DFT results

With DFT-r2SCAN, we obtain for TiPtSi (F-43m) a formation energy of -1.1 eV per atom.

Calculations on InAlS2 (C2/c) (on the lattice of InAlSe2) with DFT-HSE06 yield a calculated direct band gap of 1.481 eV.

With PBEsol on HSE06 bands with spin–orbit coupling, we obtain for MgZnO2 (Pmmn) an electron mobility averaged over all directions at 300 K of 238.9 cm²/Vs, a 300 K electron mobility averaged within the strain plane of 252.0 cm²/Vs and an electron mobility μ⊥ (perpendicular to the strained plane, T = 300 K) of 212.7 cm²/Vs.

Calculations on BiSb3P4S4 (P1) with M06-SX yield a calculated direct band gap of 2.022 eV.